Calculated properties

Calculations on the (11-20) ScAlO3 surface in #161 (5.1 Å thin film) with PBE yield an electron affinity of 2.60 eV.

In experiments on TaS2 (phase not stated), the formation enthalpy is -354 kJ/mol (298.15 K). With PET-OMat-S (machine-learned potential), we obtain for TaS2 in #166 (remark: doubtful: it includes the strain energy of another functional's geometry) a formation enthalpy of -1.02 eV per atom.

Calculations on F substituting for O in RuO2 in P42/mnm (1 in 16) with PBE (remark: doubtful: the average over energy may be far from the value at the Fermi level itself, and can even change the other way) yield a density of states within about 0.4 eV of the Fermi energy of 0.622 states/eV per atom.

With PBE, we obtain for the (11-20) CdSnP2 surface in #160 (6.3 Å thin film) an electron work function of 5.10 eV.

Experiment gives SiO2 (amorphous) a mean surface energy of 0.259 J/m² (296 K, heat of solution). Calculations on the (1 1 0) beta-cristobalite SiO2 surface in #122 (10.6 Å thin film) with LDA (remark: doubtful: it includes the strain energy of another functional's geometry) yield a surface energy per unit area of 2.19 J/m^2.

Calculations on the (0001) α2-Ti3Ga surface (11.5 Å thin film) with PBEsol yield a surface energy per unit area of 2.17 J/m^2.

With MACE-MPA-0 (machine-learned potential), we obtain for the (001) surface of anatase IrO2 in I41/amd (7.2 Å film) a surface energy per unit area of 1.37 J/m^2.

Calculations on Cl replacing S (site 4 of 4) in HfTiS4 in #7 (substituted fraction x = 1/16) with r2SCAN yield an a-axis lattice constant of 6.014 angstrom, a b-axis length of 6.197 angstrom, a lattice constant c of 6.245 angstrom, a doped-site bond distance d_avg, averaged over the 3 nearest neighbours of 2.591 angstrom and a volumetric strain based on volume per atom of 0.404 %.

Calculations on Cd2HgZnTe4 in #156 with r2SCAN yield an a-axis lattice constant of 4.552 angstrom and a lattice constant c of 15.00 angstrom.

Calculations on CoBi2SnO6 in #146 with PBE yield a largest local spin magnetic moment μ_spin of 2.678 μ_B.

Experimentally, MgGeO3 (phase not stated) has a formation enthalpy of -1208.3 kJ/mol (298 K). Calculations on MgGeO3 in C2/m with RPBE yield a formation enthalpy of -1.89 eV per atom.

With PBEsol, we obtain for the (110) surface of Hf2RuNi in P4/mmm (6.7 Å film) a calculated bandgap energy of 0.00 eV.

With r2SCAN, we obtain for the (110) surface of HfTiN2 in P4/mmm (4.4 Å film) an electron work function of 2.61 eV.

Calculations on the (0 1 0) TiMo surface in #65 (14.0 Å thin film) with PBEsol (remark: doubtful: it includes the strain energy of another functional's geometry) yield a surface energy per unit area of 2.51 J/m^2.

Calculations on the (11-20) Ga2AlAs2Sb surface in #156 (8.3 Å thin film) with r2SCAN yield an ionization potential of 5.17 eV.

With LDA, we obtain for a 2D form of Cr4SO3Br4 a magnetization M of 1.00 μ_B/atom.